Simulation summary

amorphous In-Ga-Zn oxide (In:Ga:Zn = 4:2:3), O atom (bonded to 1 In, 1 Ga and 1 Zn; 2.74 Å from the defect) at an O vacancy (charge 0; the missing O was bonded to 2 In and 2 Zn; nearest metals Zn at 1.8 Å, In at 1.9 Å, Zn at 2.1 Å, In at 2.4 Å and Ga at 3.4 Å) / HSE06 on r2SCAN geometries (remark: such values missed their lab check; a learned potential made the glass) / nuclear quadrupole coupling constant C_Q of ¹⁷O: 4.55 MHz
amorphous oxide with a metal composition of In:Ga:Zn = 5:1:6, O atom (bonded to 3 In at 2.09 to 2.23 Å), quenched, defect-free, sample ID 6 / DFT (r2SCAN) (remark: such values missed their lab check; a learned potential made the glass) / nuclear quadrupole coupling constant C_Q of ¹⁷O: 4.58 MHz / electric field gradient asymmetry parameter: 0.82
amorphous oxide with a metal composition of In:Ga:Zn = 5:1:3, O atom (bonded to 3 In and 1 Zn at 2.00 to 2.27 Å), quenched, defect-free, sample ID 6 / DFT (r2SCAN) (remark: such values missed their lab check; a learned potential made the glass) / nuclear quadrupole coupling constant C_Q of ¹⁷O: -2.16 MHz / electric field gradient asymmetry parameter: 0.87
non-crystalline In-Ga oxide of metal composition In:Ga = 2:1, O atom (bonded to 2 In and 2 Ga; 3.34 Å from the defect) at an O vacancy (charge 0; the missing O was bonded to 1 In and 2 Ga; nearest metals In at 1.8 Å, Ga at 1.8 Å, Ga at 2.7 Å, Ga at 3.0 Å and In at 3.6 Å) / HSE06 on r2SCAN geometries (remark: such values missed their lab check; a learned potential made the glass; the structure isn't a minimum in HSE06; it may ionize in a larger cell) / nuclear quadrupole coupling constant C_Q of ¹⁷O: -1.26 MHz
amorphous In2O3, O atom (bonded to 3 In at 2.10 to 2.23 Å), defect-free, quenched sample 7 / DFT (r2SCAN) (remark: such values missed their lab check; a learned potential made the glass) / nuclear quadrupole coupling constant C_Q of ¹⁷O: 5.11 MHz / electric field gradient asymmetry parameter: 0.83
amorphous In-Ga-Zn oxide (In:Ga:Zn = 4:1:1), O atom (bonded to 4 In; 2.65 Å from the defect) at an O vacancy with one H 3.5 Å away (charge -1; as H on metal; the missing O was bonded to 2 In and 1 Ga; the metals nearest to the vacant site are In at 1.7 Å, In at 1.8 Å, In at 2.1 Å, In at 3.0 Å and In at 3.6 Å) / DFT (r2SCAN) (remark: such values missed their lab check; a learned potential made the glass; it may ionize in a larger cell; metals trap two of the electrons, and in HSE06 such forms are almost never as stable as charge +1) / nuclear quadrupole coupling constant C_Q of ¹⁷O: 1.96 MHz / electric field gradient asymmetry parameter: 0.56
amorphous In-Ga-Zn oxide (In:Ga:Zn = 1:4:1), O atom (bonded to 1 In, 1 Ga and 1 Zn; 3.23 Å from the defect) at interstitial H (charge -1; as H on metal; nearest metals In at 1.8 Å, Ga at 2.2 Å, Ga at 2.5 Å, Ga at 2.7 Å and In at 2.8 Å) / DFT (r2SCAN) (remark: such values missed their lab check; a learned potential made the glass; usually not the lowest form at this charge; includes a lasting rearrangement of the glass) / nuclear quadrupole coupling constant C_Q of ¹⁷O: 4.74 MHz / electric field gradient asymmetry parameter: 0.60
non-crystalline In-Zn oxide of metal composition In:Zn = 5:1, O atom (bonded to 4 In; 3.35 Å from the defect) at an O vacancy (charge 0; the missing O was bonded to 1 In and 2 Zn; nearest metals Zn at 1.6 Å, Zn at 1.6 Å, In at 1.8 Å, In at 3.1 Å and In at 3.6 Å) / HSE06 on r2SCAN geometries (remark: such values missed their lab check; a learned potential made the glass) / nuclear quadrupole coupling constant C_Q of ¹⁷O: 2.60 MHz
non-crystalline Ga-Zn oxide of metal composition Ga:Zn = 1:2, O atom (bonded to 2 Ga and 1 Zn; 2.68 Å from the defect) at an O vacancy holding one H (charge -1; as H on metal; the missing O was bonded to 1 Ga and 3 Zn; nearest metals Ga at 1.7 Å, Zn at 1.9 Å, Zn at 2.1 Å, Zn at 2.3 Å and Ga at 3.5 Å) / DFT (r2SCAN) (remark: such values missed their lab check; a learned potential made the glass; metals trap two of the electrons, and in HSE06 such forms are almost never as stable as charge +1) / nuclear quadrupole coupling constant C_Q of ¹⁷O: 5.37 MHz / electric field gradient asymmetry parameter: 0.70
low-density amorphous InGaZnO4 (4.75 g/cm³), O atom (bonded to 1 In, 1 Ga and 2 Zn; 3.11 Å from the defect) at an O vacancy (charge +2; the missing O was bonded to 1 In, 1 Ga and 2 Zn; nearest metals Zn at 1.9 Å, Ga at 2.2 Å, In at 2.6 Å, Zn at 2.7 Å and Zn at 3.0 Å) / DFT (r2SCAN) (remark: such values missed their lab check; a learned potential made the glass; includes a lasting rearrangement of the glass) / nuclear quadrupole coupling constant C_Q of ¹⁷O: 3.83 MHz / electric field gradient asymmetry parameter: 0.33
amorphous oxide with a metal composition of In:Ga:Zn = 2:1:2, O atom (of a hydroxyl; neighbours In at 2.10 Å (which has 5 O), In at 2.20 Å (6 O); H at 1.008 Å; 1.01 Å from the defect) at interstitial H (charge +1; as a hydroxyl; nearest metals Zn at 2.5 Å, In at 2.6 Å, In at 2.7 Å, Zn at 2.9 Å and In at 3.1 Å) / HSE06 on r2SCAN geometries (remark: such values missed their lab check; a learned potential made the glass) / nuclear quadrupole coupling constant C_Q of ¹⁷O: 6.74 MHz / electric field gradient asymmetry parameter: 0.34
amorphous In-Ga-Zn oxide (In:Ga:Zn = 1:3:6), O atom (bonded to 2 Ga and 1 Zn; 2.91 Å from the defect) at an O vacancy holding one H (charge -1; as H on metal; the missing O was bonded to 1 Ga and 3 Zn; nearest metals Zn at 1.5 Å, Ga at 1.7 Å, Zn at 2.0 Å, Zn at 2.3 Å and Ga at 3.5 Å) / DFT (r2SCAN) (remark: such values missed their lab check; a learned potential made the glass; metals trap two of the electrons, and in HSE06 such forms are almost never as stable as charge +1) / nuclear quadrupole coupling constant C_Q of ¹⁷O: 6.00 MHz / electric field gradient asymmetry parameter: 0.37